First-principles data

Within DFT-r2SCAN, KCaBrI$_{2}$ (010) in P2$_{1}$/m, #11 (9.1-Å-thick slab) is found to have an EA of 1.90 eV. CsRbH$_{2}$Cl$_{4}$ (100) in I422, #97 (10.7-Å-thick slab) was studied in DFT (LDA), where its EA equals 2.15 eV. Within HSEsol, Ba$_{3}$Sc$_{2}$Bi$_{4}$ (010) in C2/m, #12 (9.9-Å-thick slab) (remark: doubtful: the k-mesh, or the interpolation on it, may be too coarse) is found to have an EA of 2.95 eV. Sr$_{2}$CN$_{2}$F$_{2}$ (11$\bar{2}$0) in P$\bar{3}$m1, #164 (6.0-Å-thick slab) was studied in DFT-PBEsol, where its EA equals 1.19 eV. Within DFT-r2SCAN, a nanosheet of SnSe$_{2}$ (tin diselenide) in R$\bar{3}$m, #166 (2L) is found to have an EA of 5.37 eV. Experimentally, SnSe2 (P-3m1) has an electron affinity of 5.18 eV (n-type). CdHg$_{4}$SSe$_{4}$ (010) in Imm2, #44 (4.3-Å-thick slab) was studied in DFT-PBEsol, where its EA equals 4.23 eV. A nanosheet of Sb$_{2}$AsS$_{2}$ in C2/m, #12 (2L) was studied in rVV10, where its EA equals 3.88 eV. Within DFT-PBEsol, the (010) surface of LiTlZnSe2 in C2/m (6.2 Å film) is found to have an EA of 3.38 eV. InAl$_{3}$PAs$_{3}$ (11$\bar{2}$0) in R3m, #160 (4.1-Å-thick slab) was studied in DFT-PBEsol, where its EA equals 3.78 eV. Within DFT-r2SCAN, MgCdSe$_{2}$ (010) in Cm, #8 (10.6-Å-thick slab) is found to have an EA of 3.80 eV. A (100) slab of PdF$_{4}$ (palladium tetrafluoride) (thickness ~12 Å, Br replacing the outermost F atoms) was studied in vdW-DF3-opt2, where its EA equals 7.55 eV. Na$_{4}$SnSe$_{4}$ (001) in P$\bar{4}$2$_{1}$c, #114 (10.9-Å-thick slab) was studied in DFT-PBEsol, where its EA equals 3.96 eV.